(110)-oriented In₂Te surface (C2/m, no. 12), 12.4 Å film by PBEsol -> work function Φ 4.22 eV
In₃Ga₃Al₂N₈ (C222, no. 21), point defect B_Al, 25% B by optB88-vdW -> calculated max. energy gap near EF 1.081 eV, calculated energy gap between occupied and unoccupied states 1.081 eV